near-interface Si dangling bond with one Si–Si and two Si–O back bonds in a stack of SiO2 on Si0.75Ge0.25(110) coherently strained to Si, 1.4 Å into the amorphous SiO2 from interface 1, total charge 0, reaction: Si• + HF → Si-F + H by DFT (r2SCAN) (remark: one path at one site in one model; not checked against measurements) => E_IS relative to neutral DB + HF(g) 0.20 eV, transition-state energy relative to the isolated neutral dangling bond and gas-phase HF 0.98 eV, formation energy of the final state from the neutral dangling bond and gas-phase HF -0.75 eV, reaction energy from isolated reactants to isolated products -0.68 eV
threefold-coordinated Si atom (C_3≡Si•) near the interface of SiO2 on polar 4H-SiC faces, 0.8 Å into the 4H-SiC from interface 1, the Si face, (0001), of 4H-SiC against SiO2, total charge 0, reaction: Si• + HF → Si-F + H by DFT (r2SCAN) (remark: one path at one site in one model; the released atom ends up bonded, not free; not checked against measurements) => E_IS relative to neutral DB + HF(g) -0.42 eV, formation energy of the final state from the neutral dangling bond and gas-phase HF -2.21 eV, reaction energy from isolated reactants to isolated products -0.06 eV
Si dangling bond back-bonded to two Si and one O near the SiO2/Si(001) interface, 1.2 Å into the Si from interface 1, total charge 0, reaction: Si• + HF → Si-F + H by DFT (r2SCAN) (remark: one path at one site in one model; the released atom ends up bonded, not free; not checked against measurements) => E_IS relative to neutral DB + HF(g) -0.34 eV, formation energy of the final state from the neutral dangling bond and gas-phase HF -1.42 eV, reaction energy from isolated reactants to isolated products -0.32 eV